{"formula": "SiO₂(0001) (α-quartz, bare, siloxane termination)", "case": "reaction N2H4 → NHNH2* + H* (dissociative adsorption), A_cell = 1.44 nm²", "xc": "HSE06-D3(BJ)//r2SCAN+rVV10 with a ωB97M-V cluster correction", "remark": "not checked against measurements", "reactant Ead (negative for exothermic adsorption) [eV]": -0.36}
{"formula": "bare Ge(111), with adatoms and rest atoms (2×2)", "case": "etch step PF3(g) → F (on 1 Ge) + PF2 (on 1 Ge) (PF3 breaking its P-F bond), A_cell = 1.66 nm²", "xc": "RPBE//r2SCAN+rVV10", "remark": "not checked against measurements", "initial-state adsorption energy Ead (negative for binding) [eV]": 0.13, "ΔE_rxn from isolated reactants to product [eV]": 0.17}
{"formula": "β-phase Si₃N₄(0001) at coverages of 6.0 NH₂ nm⁻² and 6.0 NH nm⁻²", "case": "reaction N-H* + YCp3 → N-Y(C5H5)2* + CpH (first ligand exchange), A_cell = 1.50 nm²", "xc": "HSE06-D3(BJ)//r2SCAN+rVV10 with a ωB97M-V cluster correction", "remark": "not checked against measurements", "reactant Ead (negative for exothermic adsorption) [eV]": -1.18, "net energy change from isolated reactants to isolated products [eV]": 0.53, "E(adsorbed products before desorption) − E(separated reactants) [eV]": -0.12, "E_des of the gas-phase product [eV]": 0.65}
{"formula": "Si(111) with a single hydrogen atom chemisorbed on each first-layer silicon atom", "case": "etch step (*Si)SiBr3 + HBr(g) → *SiH + SiBr4(g) (HBr breaking the last Si-Si back bond; once the site has reacted with 2 HBr), A_cell = 1.15 nm²", "xc": "RPBE//r2SCAN+rVV10", "remark": "not checked against measurements", "initial-state adsorption energy Ead (negative for binding) [eV]": 0.03}